DFT results

Crystal & Symmetry & System & Functional & Remark & Result & experimental value \\
\hline
Al5As3Sb2 & Imm2, #44 & +3% biaxial strain in the (001) plane & TM & - & energy relative to the unstrained cell 12.47 meV/atom; mean in-plane stress, positive in tension 2.584 GPa & - \\
In2Ga2N3As & Pmm2 & +2.4% biaxial strain in the (010) plane & GFN1-xTB (tight binding) & - & lowest optical phonon at the zone centre (negative if imaginary) 24.36 cm⁻¹ & - \\
Si3GeSn2 & P3m1, #156 & -2.25% biaxial strain in the (0001) plane, other dimensions held & DFT-HSE06 & - & calculated smallest direct gap 0.706 eV; energy relative to the unstrained cell 14.62 meV/atom; mean in-plane stress, positive in tension -4.441 GPa & - \\
CoNi4Al5 & P4/mmm & - & DFT-PBEsol & - & calculated band gap 0.00 eV & - \\
ZnAlAsSe & R3m, #160 & -1.5% biaxial strain in the (0001) plane, other dimensions held & PBEsol+D3 & - & energy relative to the unstrained cell 5.699 meV/atom; mean in-plane stress, positive in tension -2.831 GPa & - \\
MgZnSnO4 & Imma, #74 & - & HSE06+BSE & - & refractive index at 589 nm with excitons 1.954 & - \\
monoclinic BaCO3 & P21/m, #11 & at 12 GPa & HSE06+BSE & - & binding energy of the lowest direct exciton 2.054 eV; refractive index at 589 nm with excitons 1.932 & BaCO3 (witherite, Pnma) at ambient pressure: refractive index 1.6 (powder, pigment, direction-averaged) \\
Al4P3As & R3m, #160 & at 6 GPa & DD-RSH-CAM & - & calculated smallest direct gap 3.076 eV & - \\
LiCu6Ge & P-6m2, #187 & on the lattice of PdCu6Ge & r²SCAN-L & - & density of states within about 0.2 eV of the Fermi level 0.289 states/eV per atom & - \\
CdHg4SSe4 & Imm2, #44 & - & DFT-PBEsol & - & bulk modulus 53 GPa & - \\
RuAl5 & Pmmm & - & DFT-HSE06 & - & density of states within about 0.2 eV of the Fermi level 0.292 states/eV per atom & - \\
HgPbCl6 & R-3, #148 & - & PET-MAD-S 1.6+D3(BJ) (machine-learned potential) & - & elastic constant C44 5.48 GPa; Poisson's ratio (Hill average) 0.408; longitudinal speed of sound in a polycrystal 2.720 km/s; transverse speed of sound in a polycrystal 1.071 km/s; elastic Debye temperature 122.1 K & - \\
K4H2ClBr & P2/m, #10 & -3% biaxial strain in the (001) plane & DFT-PBEsol & without LO-TO splitting & highest zone-center phonon 637 cm-1 & - \\
Ba2MgCu & R3m, #160 & - & DFT-HSE06 & doubtful: it includes the strain energy of another functional's geometry & formation energy -0.01 eV/atom & - \\
Ti2CuGe & P4/mmm, #123 & - & optB88-vdW & - & volume 14.9 Å³/atom & - \\
CaMnF6 & R-3m, #166 & - & DFT-HSE06 & - & calculated band gap 5.27 eV & - \\